Computed values

| compound | symmetry | method | remark | net spin moment [μB/atom] |
|---|---|---|---|---|
| CsRh10Al8Te2 | I4/mmm | r2SCAN meta-GGA | - | 0.00 |
| triclinic Al<sub>16</sub>Cu<sub>16</sub>GeTe<sub>15</sub>S<sub>16</sub> | P1 | B3LYP | - | 0.00 |
| In2SnO5 | Pnma | r2SCAN meta-GGA | - | 0.00 |
| NiSiP | P213 | r2SCAN meta-GGA | - | 0.00 |
| cubic NbSnBaTlO<sub>6</sub> | F-43m | r2SCAN meta-GGA | - | 0.00 |
| Be2NiMnAl2O8 | P21/c | r²SCAN+U | the magnetic order is undecided | 0.07 |
| triclinic Mo<sub>5</sub>TaLi<sub>5</sub>Se<sub>8</sub> | P1 | r²SCANh | - | 0.00 |
| cubic ZnPdTi<sub>6</sub> | F4<sub>1</sub>32 | r²SCAN+rVV10 | the magnetic order is undecided | 0.00 |
| NaCuO2 | Cmcm | r²SCAN+U | - | 0.00 |
| Ca16HfSi7O32 | Pm | PBE0 | - | 0.00 |
| orthorhombic W<sub>2</sub>VB<sub>4</sub> | Immm | r2SCAN meta-GGA | - | 0.00 |
| RbLaGeO4 | Pnma | r²SCAN+rVV10 | - | 0.00 |
| trigonal Pd<sub>6</sub>Mg<sub>2</sub>B | P-3m1 | r2SCAN meta-GGA | - | 0.00 |
| monoclinic PtY<sub>2</sub>LuC | C2/m | r2SCAN meta-GGA | the magnetic order is undecided | 0.00 |
| trigonal CrBeO<sub>4</sub> | P3<sub>1</sub>21 | r²SCAN+rVV10 | - | 0.00 |
| orthorhombic Al<sub>5</sub>Pt<sub>2</sub>Ir<sub>7</sub>Zr<sub>3</sub>Ba<sub>2</sub> | Amm2 | r2SCAN meta-GGA | - | 0.00 |
| Be6BN4 | P-3m1 | r2SCAN meta-GGA | - | 0.00 |
| hexagonal Hg<sub>3</sub>Cu | P6<sub>3</sub>/mcm | r²SCAN+D3 | - | 0.00 |
| ScHf2GeSi2 | Cmcm | r2SCAN meta-GGA | - | 0.00 |
| orthorhombic Cu<sub>2</sub>SrSiSe<sub>4</sub> | I222 | r²SCANh | - | 0.00 |
| Y2TeSe2 | R-3m | r2SCAN meta-GGA | - | 0.00 |
| monoclinic SnSr<sub>3</sub>I<sub>2</sub> | C2/m | r²SCAN+rVV10 | - | 0.00 |
| Heusler InCu<sub>2</sub>La | - | DFT (PBEsol) | - | 0.00 |
| MgAl2GeN4 | P21 | r2SCAN meta-GGA | - | 0.00 |
| orthorhombic Al<sub>4</sub>ScP<sub>5</sub> | Cmc2<sub>1</sub> | r2SCAN meta-GGA | - | 0.00 |
| cubic Nb<sub>10</sub>Ca<sub>6</sub>C<sub>15</sub> | Im-3m | r2SCAN meta-GGA | - | 0.03 |
| monoclinic Al<sub>2</sub>Ga<sub>3</sub>LiTe<sub>2</sub>Se<sub>6</sub> | C2 | r²SCAN+rVV10 | - | 0.00 |
| hexagonal Al<sub>3</sub>VZr<sub>2</sub> | P6<sub>3</sub>/mmc | r2SCAN meta-GGA | - | 0.34 |
| rhombohedral MgB<sub>2</sub>N<sub>2</sub> | R-3m | r²SCAN+rVV10 | - | 0.00 |
| tetragonal HfSr<sub>2</sub>O<sub>4</sub> | P4<sub>2</sub>/ncm | r2SCAN meta-GGA | - | 0.00 |
| rhombohedral Al<sub>4</sub>Mg<sub>19</sub>Ba<sub>6</sub> | R3m | r2SCAN meta-GGA | the magnetic order is undecided | 0.03 |
| orthorhombic InBF<sub>4</sub> | Pnma | r2SCAN meta-GGA | - | 0.00 |